compound & space group & system & method & remark & result \\
\hline
AlN2Nb & P63/mmc, hexagonal & - & r2SCAN+rVV10 & - & calculated density 6.53 g/cm³; formation energy with respect to competing phases 74 meV atom⁻¹; cohesive energy (E_coh) 6.50 eV atom⁻¹ \\
Hg2GeSe4 & I-4 & - & r2SCAN+rVV10 & - & effective hole mass m_h* along the direction of largest mass 0.68 mₑ; valence-band DOS effective mass 1.61 mₑ; splitting between the top two valence bands at the VBM 0.00 eV; closest approach in energy of the top valence band to the next lower band around the VBM 0.00 eV \\
CLiLu & Pnma, orthorhombic & - & r2SCAN+D4 with independent particles and r2SCAN+D4's gap, where absorption reaches 1 per μm & by direct transitions alone, 0.19 eV above the indirect gap & photon energy at which the absorption coefficient reaches 1 μm⁻¹ 1.01 eV \\
PdNb2Te6 & C2/m & - & r2SCAN+rVV10 & - & magnetic moment 0.00 μ_B/atom \\
CoNiSbSn & P3m1, trigonal & - & r2SCAN & - & formation energy -0.10 eV atom⁻¹ \\
C3KPtSb & P-3m1, trigonal & - & r2SCAN & - & formation energy -0.24 eV atom⁻¹ \\
FrUTaO6 & P41 & no spin & r2SCAN & - & mean atomic volume 17.7 Å^3/atom \\
ClCsF6Sb2 & Cm, monoclinic & - & r2SCAN+rVV10 & - & formation energy -2.50 eV atom⁻¹ \\
BaBeLa2O5 & I4/mcm, tetragonal & - & PBEsol & - & static relative permittivity 26.0 \\
Ba2F6Mg & P-3m1, trigonal & - & r2SCAN & - & mean atomic volume 14.3 Å^3/atom \\
CuFSbSr & P4/nmm, tetragonal & - & PBEsol & - & magnetic moment 0.00 μ_B/atom \\
stibnite Sb2S3 & Pnma & - & r2SCAN+D4, averaged at 300 K & - & average hole effective mass 1.13 mₑ \\